formula  symmetry  system  functional  remark  result
bilayer model 2 of a-SiO2 on top of a-InGaZnO4  -  W on Ga's site with added H (charge +4; 5.9 Å into the amorphous InGaZnO4 from the interface; nearest its centre are O at 1.6 Å, O at 1.8 Å and H at 2.1 Å) in a stack  PBEsol on HSE06 geometries  atoms' shifts narrowly missed their lab check; one small model of the interface; includes a wider rearrangement of the stack  initial-state O 1s binding-energy shift caused by the defect (one atom 4.0 Å from the defect's centre) 0.37 eV; initial-state O 1s binding-energy shift caused by the defect (one atom 4.1 Å from the defect's centre) 0.55 eV; initial-state In 3d binding-energy shift caused by the defect (one atom 4.4 Å from the defect's centre) 0.47 eV; initial-state In 3d binding-energy shift caused by the defect (one atom 4.9 Å from the defect's centre) 0.53 eV; initial-state Ga 2p binding-energy shift caused by the defect (one atom 5.0 Å from the defect's centre) -0.03 eV
gaseous Rh(MeCp)(cod)  -  name: (1,5-cyclooctadiene)(methylcyclopentadienyl)rhodium  r2SCAN-D4//ωB97X-D3(BJ)  not checked against measurements; the ion is at best metastable  adiabatic electron affinity -0.20 eV; anion vertical detachment energy 0.22 eV
C  Fd-3m, no. 227  interstitial potassium (K_i)  DD-RSH-CAM  -  distance from the K atom to its nearest neighbour, C (charge +1) 1.82 Å; distance from the K atom to its nearest neighbour, C (charge 0) 1.82 Å
[BF(OH)3]⁻ in aqueous solution  -  singlet tetrahedral complex  B3LYP-D4/C-PCM with 12 explicit outer waters  -  mean bond length from B to F 1.459 Å; mean bond length from B to hydroxide 1.465 Å; number of hydrogen bonds donated to the outer waters 3; number of hydrogen bonds accepted from the outer waters 6
gas-phase ligand-exchange reaction HfF4 + Al(C2H5)3 → Hf(C2H5)F3 + Al(C2H5)2F  -  -  transition-state theory with Eckart tunneling on PW6B95-D3(BJ)//ωB97X-D3(BJ)  not checked against measurements; one step's saddle wasn't found in DFT; overstated, as the saddle lies below the reactants; the pair may be trapped as a complex  log10 of the rate constant in cm³ molecule⁻¹ s⁻¹ (100 °C, high-pressure limit) -9.8; log10 of the rate constant in cm³ molecule⁻¹ s⁻¹ (200 °C, high-pressure limit) -9.8; log10 of the rate constant in cm³ molecule⁻¹ s⁻¹ (300 °C, high-pressure limit) -10.2; log10 of the rate constant in cm³ molecule⁻¹ s⁻¹ (400 °C, high-pressure limit) -10.7
reaction RhH(PF3)4(g) + 4 O3(g) → Rh(s) + 4 POF3(g) + 1/2 H2(g) + 4 O2(g)  -  -  ωB97M(2) with measured sublimation enthalpies  the same calculation in ωB97M-V missed its lab check  reaction enthalpy at 298 K -17.13 eV
dissociative electron attachment to gas-phase PtOCl yielding PtCl⁻ + O  -  -  CCSD(T)//ωB97X-D3(BJ)  not checked against measurements; some of this molecule's thresholds have a large triples correction; a ground state's spin is unsure  thermochemical threshold energy at 0 K 1.66 eV
Nd-substituted wurtzite GaN (16.7% cation-site substitution)  -  0 GPa, Ga40Nd8N48 quasirandom supercell, single configuration  DFT-r2SCAN  not checked against measurements  electromechanical coupling kt² 2.6 %